Computed values

Crystal	Symmetry	Case	Functional	Remark	Result
orthorhombic Ba2Sn	Pnma	+4.5% uniaxial strain parallel to [001]	MACE-MPA-0 (machine-learned potential)	-	strain-induced change in total energy 6.021 meV/atom; uniaxial tensile stress (negative in compression) 0.975 GPa
tetragonal SnPb2Ge3	I-4m2	+1.5% uniaxial strain parallel to [100]	PBEsol	-	c-axis lattice parameter 18.66 angstrom; density 6.759 g/cc; mean nearest-neighbor separation 2.702 angstrom; shortest bond length from Ge to its first coordination sphere 2.672 angstrom; longest center-to-vertex distance in the Ge coordination polyhedron 2.737 angstrom; mean transverse strain ε_trans -0.426 %
monoclinic TiHf2NbO8	P2	+1.5% uniaxial strain parallel to [010]	PBEsol	-	average volume per atom 13 Å3/atom
cubic Cs2HgSe	Fm-3m	lattice fixed to that of Cs2HgTe	vdW-DF-C09	-	polycrystalline shear modulus in the Voigt-Reuss-Hill approximation 6.39 GPa; Young's modulus E in the Hill approximation 16.39 GPa; C11 16.18 GPa; C12 10.79 GPa; C44 11.24 GPa
hexagonal Zr3Al3C5	P63/mmc	+1% uniaxial strain parallel to [0001]	PBEsol	-	DOS within ~0.4 eV of E_F 0.094 states/eV per atom; strain-induced change in total energy 1.229 meV/atom; uniaxial tensile stress (negative in compression) 3.286 GPa
B20 PtAl	P213	P = 9 GPa	SevenNet-l3i5 (machine-learned potential)	-	average volume per atom 14 Å3/atom
monoclinic Pd2SiGe	P21	-	PBE	-	shortest bond length from Pd to its first coordination sphere 2.447 angstrom
tetragonal Y2In3N5	I4/mmm	-	PBEsol	-	density 7.387 g/cc; mean nearest-neighbor separation 2.296 angstrom; length of lattice vector a 3.381 angstrom; c-axis lattice parameter 23.29 angstrom; mean In-site bond distance (CN = 6) 2.359 angstrom
trigonal Ge2SbGaTe5	P3m1	-	r²SCAN	-	DOS within ~0.2 eV of E_F 0.245 states/eV per atom
tetragonal RuNiCo3	I4mm	-	PBE	-	degree of spin polarisation around E_F -24.55 %; highest spin magnetic moment among all atomic sites 1.790 Bohr magnetons; Drude ħω_p (rms average over x, y and z) 4.467 eV; Drude ħω_p (ab-plane component) 4.652 eV; bare c-axis plasma frequency ω_p,c 4.074 eV; direction-averaged ρλ 6.760 10⁻¹⁶ Ω m²
TiMo5N6	C2/m	-	PBEsol	-	density 8.724 g/cc; mean nearest-neighbor separation 2.130 angstrom; length of lattice vector a 14.66 angstrom; lattice parameter b 2.837 angstrom; c-axis lattice parameter 5.597 angstrom; β (conventional cell) 90.10 °
monoclinic Pd2Se3S	P21	-1% (001) biaxial strain	rev-vdW-DF2	-	DOS within ~0.4 eV of E_F 0.166 states/eV per atom; strain-induced change in total energy 1.099 meV/atom; average in-plane stress (σ_xx + σ_yy)/2 (tensile > 0) -0.986 GPa
In3GaTe4	-	2D slab	PBEsol	-	mean nearest-neighbor separation 2.717 angstrom; thickness excluding van der Waals radii 5.544 angstrom; length of lattice vector a 4.215 angstrom; lattice parameter b 7.310 angstrom; mean Te-site bond distance (CN = 3) 2.795 angstrom
ilmenite-type MnNiO3	-	-2.4% (11-20) biaxial strain	PBEsol	doubtful	electron effective mass m* 2.59 m0
rhombohedral LiTi8O13	R-3	P = 8 GPa	PBEsol	-	length of lattice vector a 7.549 angstrom; c-axis lattice parameter 13.74 angstrom; density 4.392 g/cc; mean nearest-neighbor separation 1.951 angstrom; shortest bond length from Li to its first coordination sphere 2.707 angstrom; longest center-to-vertex distance in the Li coordination polyhedron 3.404 angstrom
trigonal BaAgFeF6	P-31c	-	PBE+U	-	average volume per atom 18 Å3/atom
trigonal Mg3Cd5S7Se	P3m1	-	HSE06@PBE	-	calculated smallest valence-to-conduction band gap at the same k-point 2.082 eV
trigonal SnSi2CGe2	P3m1	-	PET-OMat-S (machine-learned potential)	-	ΔE_f 0.4 eV/atom
trigonal CdZnO2	P3m1	+1.5% (0001) biaxial strain	PET-MAD-S 1.6 (machine-learned potential)	-	strain-induced change in total energy 2.535 meV/atom; average in-plane stress (σ_xx + σ_yy)/2 (tensile > 0) 1.961 GPa
tungsten(IV) sulfide	-	2D slab, +1.5% uniaxial strain along the shortest lattice vector	PBE	-	electron affinity χ 4.0 eV
trigonal Mg3CdZn2S6	P3m1	lattice fixed to that of Mg3CdZn2Se6	PBE	-	calculated smallest valence-to-conduction band gap at the same k-point 1.518 eV
rhombohedral Mg2TiSiO6	R3	+2.4% uniaxial strain parallel to [11-20]	rigid-ion Morse (force field)	-	strain-induced change in total energy 4.512 meV/atom; uniaxial tensile stress (negative in compression) 6.217 GPa
trigonal HfNb5C3Ge3	P3m1	-	PBE	doubtful: it includes the strain energy of another functional's geometry	ΔE_f 0.2 eV/atom
Zn6S2Se3Te	P3m1	+4.5% shear strain between [0001] and [1-100]	PBEsol	-	strain-induced change in total energy 3.250 meV/atom; shear stress 1.034 GPa